Computed values

Compound, Case, Theory, Remark, "Arrhenius activation energy Ea with the adsorbed state as initial state, T = 250 °C [eV]", "log10 k_fwd (k_fwd in s⁻¹, adsorbed reactant) at 250 °C"
non-crystalline HfO2 with 6.7 surface OH groups per square nanometer, "reaction [C2H5O]* + Hf(NEtMe)4 → NEtMe* + [C2H5O]Hf(NEtMe)3 (Hf(NEtMe)4 = tetrakis(ethylmethylamido)hafnium) at a full inhibitor layer of ethanol (bound by EtOH + OH* → C2H5O* + H2O; 5.9 per nm²), 1.19 nm² cell, gas at 10 Pa", transition-state theory on HSE06-D3(BJ)//r2SCAN+rVV10, "not checked against measurements; crowded by its periodic images; from a constrained structure, not a true saddle; one patch of a glass that a learned potential made; with estimated vibrations", 3.10, -20.5